Simulation summary

Crystal  Symmetry  Method  Result
Ni2CuSi2  C2/c  DFT-r2SCAN  volume per atom 12 Å3/atom
TaMnSi2  Immm  DFT-r2SCAN  largest atomic magnetic moment 1.92 Bohr magnetons; saturation magnetisation μ_0M_s 0.00 T; absolute DOS spin polarization at E_F 0.00 %; energy gain of the FM state over the most stable alternative spin configuration -18 meV per magnetic atom
monoclinic titanium niobium antimonide (Ti3Nb2Sb)  #12  DFT-r2SCAN  largest atomic magnetic moment 0.79 Bohr magnetons; saturation magnetisation μ_0M_s 0.00 T; absolute DOS spin polarization at E_F 0.00 %
triclinic SrInO2(NO2)  #2  DFT-r2SCAN  volume per atom 14 Å3/atom